DFT-LDA gives polar orthorhombic (Pca21) Hf0.5Zr0.5O2 with Be on 3.12% of the cation sites and compensating vacancies on 1.56% of the O sites (in-plane lattice fixed to the polar phase's (111) plane at +2% biaxial strain, most stable orientation of this phase, one Zr16Hf15BeO63 special quasirandom structure) (remark: not checked against measurements) a total energy difference with respect to the Pca2_1 ferroelectric film of 0.0 meV per formula unit.
DD-r²SCAN predicts that a nearest-neighbor Ti_{Al}–H_{i} pair in wurtzite AlN (total magnetic moment 1 μB for q = +1 and 0 μB for q = 0, metastable configuration at q = +1) (remark: one charge is never the lowest (negative U)) has a generalised configuration coordinate offset ΔQ between the +1 and 0 charge states of 1.32 amu^½ Å and a maximum atomic displacement between charge states +1 and 0 of 0.26 Å.
r²SCAN predicts that an isolated 0.72 nm thick (10-10) slab of hexagonal Re (P6_3/mmc) (6 atomic planes, both surfaces ending in Re 0.80 Å above the adjacent plane as cut) (remark: this method missed its lab check on elements' work functions) has a work function Φ of 4.69 eV.
harmonic transition-state theory on r²SCAN+rVV10//rev-vdW-DF2 predicts that the reaction Ru(hfac)2(CO)2* + O* → Ru(CF3C(O)CC(CF3)O)(hfac)(CO)2* + OH* on Ru(0001) precovered with 5.0 O per nm² (1.59 nm² cell, hfac: hexafluoroacetylacetonate) (remark: the same calculation in rev-vdW-DF2 missed its lab check on clean surfaces' barriers; may be too fast, as any rise to the separated fragments isn't counted) has a 200 °C forward rate constant per site at unit coverages, log10(k/s⁻¹) of -8.1, a 300 °C forward rate constant per site at unit coverages, log10(k/s⁻¹) of -4.3 and a 400 °C forward rate constant per site at unit coverages, log10(k/s⁻¹) of -1.7.
r²SCAN+rVV10 predicts that the etch step (*N)SiF3 + HF(g) + HF(g) → *NH + HF(g) + SiF4(g) (HF breaking the last Si-N back bond, with a second HF as the proton's relay; once the site has reacted with 2 HF; the site also has a dative bond to *NH2) on β-Si3N4(10-10) surface with 4.5 NH2 groups and 4.5 NH groups per nm² (1.32 nm² slab model) has an E_HOMO − E_vac of the slab before reaction of -4.98 eV, a pre-reaction lowest unoccupied energy level of the slab with respect to vacuum of -0.89 eV, a slab HOMO energy vs. vacuum after reaction, with any gas-phase product removed of -4.73 eV and a vacuum-referenced energy of the slab's lowest unoccupied state after reaction and desorption of any volatile product of -0.75 eV.
r²SCAN with semicore states predicts that an O atom (bonded to 1 In and 2 Ga at 1.86 to 2.32 Å) in amorphous indium-gallium oxide (1:2 In:Ga) (defect-free, melt-quenched sample 7) (remark: such values missed their lab check; a learned potential made the glass; the sign means little, as η is near 1) has a ¹⁷O quadrupolar coupling constant C_Q of -4.13 MHz.
rev-vdW-DF2//r²SCAN+rVV10 predicts that the etch step (*Si)SiI3 + HI(g) → *SiH + SiI4(g) (HI breaking the last Si-Si back bond) on H-terminated Si(111) (one H per surface Si atom) (1.15 nm² slab model) (remark: not checked against measurements) has an adsorption energy of the pre-reaction complex (negative if exothermic) of -0.27 eV and a reaction energy from separated reactants to separated products of -0.20 eV.
rev-vdW-DF2 gives chd adsorbed on Ir(111) precovered with 1.9 hfac per nm² (1.61 nm² cell, chd: 1,3-cyclohexadiene, hfac: hexafluoroacetylacetonate) a d_min(C–Ir), adsorbate C to surface Ir of 2.15 Å and a longest intra-adsorbate C-C bond length of 1.52 Å.
r²SCAN gives Au at the bcc Mo Σ5 (210)[001] symmetric tilt GB (area per solute atom of 0.89 nm²) (remark: only its sign was checked against measurements) a Δ(2γ_int) per solute atom in the Rice-Wang model, solute in the as-cleaved position (negative = embrittling) of -0.28 eV and a change in work of separation per unit area (solute left in its as-cleaved position) of -0.05 J/m2.
RPBE on r²SCAN+rVV10 geometries predicts that a shorted FeCAP made of (111)-oriented Pca21 HfO2 and Ru(0001) electrodes (6 cation planes thick, hcp Ru strained to fit the film, abrupt single-domain model, polarization counted from cubic fluorite, with 1/2 O removed and 1/2 N added for each outermost cation at its top interface, polarized toward the top interface) (remark: the same calculation in HSE06 missed its lab check) has an n-type Schottky barrier with polarisation pointing away from the interface of 1.89 eV, an electron Schottky barrier height with polarization pointing toward the interface of 1.78 eV, a φBp at the interface where P points from the electrode into the film of 2.64 eV and a p-type Schottky barrier with polarisation pointing towards the interface of 2.75 eV.
DD-r²SCAN predicts that interstitial B in BN (F-43m) (net spin 0 μB at charge +1 and 1 μB at charge 0, in a metastable form at charge +1) (remark: one vibration describes it poorly; such values missed their lab check) has a dimensionless Huang–Rhys coupling constant S for the defect relaxing in charge state +1 from its charge 0 geometry of 11, a ħΩ (charge +1, +1/0 configuration coordinate) of 97 meV, a dimensionless Huang–Rhys coupling constant S for the defect relaxing in charge state 0 from its charge +1 geometry of 24 and a ħΩ (charge 0, +1/0 configuration coordinate) of 104 meV.
r²SCAN+rVV10 with HSE06 band edges predicts that Ba_{As} in monoclinic As2Se3 (C2/m) (Wyckoff letter i, multiplicity 4, bonded to 6 Se, mean bond length 2.68 Å) (remark: this method missed its lab check) has a highest thermodynamically stable charge state of 1 e and a lowest stable defect charge state of -1 e.